First-principles data

When C<sub>16</sub>H<sub>4</sub>F<sub>6</sub>P<sub>2</sub>Se<sub>2</sub> in P-1, triclinic (under 3 GPa) is calculated with optB88-vdW, the calculated smallest direct gap is 1.411 eV. When CdNi<sub>5</sub>P in P4/mmm, tetragonal (with the lattice vectors of Ni<sub>5</sub>InP) is calculated with HSE06, the density of states within about 0.2 eV of the Fermi level is 0.373 states/eV per atom. When F<sub>2</sub>HTl in P6<sub>3</sub>/mmc, hexagonal is calculated with r²SCAN (remark: doubtful: two programs disagree under PBEsol), the transverse speed of sound in a polycrystal is 0.546 km/s and the elastic Debye temperature is 69.17 K. We ran HSE06 on C<sub>5</sub>Si<sub>4</sub>Zr in P3m1, trigonal (remark: doubtful: it includes the strain energy of another functional's geometry) and found that its formation energy is -0.14 eV/atom. When FeNb<sub>2</sub>V<sub>3</sub> in R-3m, rhombohedral ((0001) biaxial strain, ε<sub>∥</sub> = +1.6%, ε<sub>⊥</sub> = 0) is calculated with r²SCAN (remark: doubtful), the energy relative to the unstrained cell is 9.746 meV/atom. We ran AM05 on CaRuC in P4/nmm (at 1.5 GPa) and found that its density of states within about 0.2 eV of the Fermi level is 0.474 states/eV per atom. We ran HSE06 on Cs2ScI5 in P4/mmm and found that its formation energy is -1.66 eV/atom. When Al<sub>5</sub>CoCuPt in P4mm, tetragonal is calculated with r²SCAN, the reflectance at 589 nm is 67.31 %, the refractive index at 589 nm is 2.611, the extinction coefficient at 589 nm is 4.349 and the extinction coefficient at 193 nm is 2.006. When Co<sub>3</sub>PdPt<sub>2</sub> in P3m1, trigonal is calculated with HSE06, the volume is 13.9 Å³/atom. We ran r²SCAN on HfLuScTi<sub>5</sub> in Amm2, orthorhombic and found that its volume is 20.0 Å³/atom. We ran rigid-ion Morse (force field) on Al<sub>2</sub>Mg<sub>3</sub>O<sub>6</sub> in R3m, rhombohedral and found that its volume is 10.5 Å³/atom. When Mn<sub>3</sub>NbZn<sub>8</sub> in P3m1, trigonal (under 5 GPa) is calculated with GGA-PBEsol, the volume is 13.1 Å³/atom.